Computed values

the transition state for the gas-phase protolysis reaction MoO2Br2 + CH3OH → MoO2(CH3O)Br + HBr (singlet pathway) was studied in ωB97X-D3(BJ), where its Mo-Br distance (breaking bond) equals 2.96 Å, its Mo-Br Mayer bond order (breaking bond) equals 0.41, its H-O distance (breaking bond) equals 1.34 Å, its H-O Mayer bond order (breaking bond) equals 0.26, its Mo-O distance (forming bond) equals 1.96 Å and its Mo-O Mayer bond order (forming bond) equals 0.65.